Computed values

PtSSe, nanosheet
functional: HSE06@PBE
remark: doubtful: the k-points may have missed a band edge, or a crossing of bands
ionization energy: 6.8 eV